DFT results

## monoclinic CdAl$_4$As$_2$P$_2$S (Pm), -1.5% biaxial strain in the (001) plane
HSE06 results
first-shell As bond distance (max.): 2.566 Å
relative change in the (001) interplanar spacing: 0.843 %

## orthorhombic ordered InP$_{0.25}$As$_{0.25}$Sb$_{0.5}$ (Aem2), at 1.5 GPa
r2SCAN results
first-shell As bond distance (max.): 2.641 Å
volumetric change: -2.679 %

## orthorhombic In$_2$BSbAs$_2$ (Imm2), +1% uniaxial strain along [100]
r2SCAN results
first-shell As bond distance (max.): 2.609 Å
average strain perpendicular to the loading direction: -0.242 %

## monoclinic Sc$_4$As$_2$SbSe (P2/m), +2.4% biaxial strain in the (001) plane
r2SCAN results
first-shell As bond distance (max.): 2.788 Å
relative change in the (001) interplanar spacing: -1.827 %